With LDA, we obtain for ordered In$_{0.75}$Ga$_{0.25}$As$_{0.5}$Sb$_{0.5}$ [Cm, No. 8] (+2.4% biaxial strain in the (010) plane) a calculated band-gap energy of 0.00 eV.

Calculations on Al$_2$Ba$_3$Si$_2$ [Immm, No. 71] (+2% biaxial strain in the (010) plane) with GGA-PBE yield a calculated band-gap energy of 0.00 eV.

With HSE, we obtain for MnCd$_2$SeTe$_2$ [Imm2, No. 44] (-3% biaxial strain in the (001) plane) a calculated band-gap energy of 1.37 eV.

With r2SCAN+D3(BJ), we obtain for Nb$_2$TaTiN$_4$ [P3m1, No. 156] a calculated band-gap energy of 0.00 eV.

With r²SCAN, we obtain for ScP$_2$S$_4$I [P4/mmm, No. 123] (at 6 GPa) a calculated band-gap energy of 0.00 eV.

Calculations on VSi [Fm-3m, No. 225] with GGA-PBE yield a calculated band-gap energy of 0.00 eV.

Calculations on ordered Ge$_{1.5}$Si$_{1.5}$N$_4$ [Imm2, No. 44] with GLLB-SC yield a calculated band-gap energy of 3.81 eV.

With GGA-PBE, we obtain for Ti$_2$ZrN$_3$ [P-3m1, No. 164] (P-3m1 order with 33% unlike pairs) a calculated band-gap energy of 0.00 eV.

With PBE0, we obtain for YInSc$_2$N$_4$ [Cmmm, No. 65] a calculated band-gap energy of 2.55 eV.

With LDA, we obtain for MnFe2PtPd8 [Pmm2] (on the lattice of MnFe2PtNi8) a calculated band-gap energy of 0.00 eV.

With GGA-PBE, we obtain for GeZrO$_4$ [P2$_1$/m, No. 11] (+2% uniaxial strain along [010], other dimensions held) a calculated band-gap energy of 3.66 eV.

With r²SCAN, we obtain for LuYLa$_2$O$_6$ [Pm, No. 6] a calculated band-gap energy of 4.41 eV.